DFT results

Crystal	System	Functional	Remark	Indium-115 quadrupolar coupling C_Q [MHz]
amorphous InGaZnO4 (cooled at 3 K/ps)	In atom (bonded to 4 O and 1 H; to 6 O without the defect; 1.80 Å from the defect) at interstitial H (charge -1; as H on metal; nearest metals Zn at 1.7 Å, In at 1.8 Å, In at 2.8 Å, Ga at 3.3 Å and Zn at 3.5 Å)	LAK on r²SCAN geometries	such values missed their lab check, which had only other elements; a learned potential made the glass; usually not the lowest form at this charge	133